Simulation summary

* monoclinic Li₄InOsO₆ (space group C2): DFT-r2SCAN electron DOS mass mde 6.8 m₀, effective DOS Nc (T = 300 K) 4.5e+20 per cm³, energy separation to the next conduction band of the same spin 0.09 eV, valence-band hole effective mass 6.4 m₀, hole density-of-states effective mass 8.9 m₀, valence-band effective DOS at 300 K 6.7e+20 per cm³